- Ge5Si (#187): GFN1-xTB (tight binding) calculated gap between filled and empty levels 0.000 eV
- IrMgNaH6 (#216), neutral H vacancy defect, 36-site supercell: DD-r²SCANH calculated gap between filled and empty levels 2.034 eV, net spin moment of the cell 1 μB, largest spin moment on one atom 0.363 μB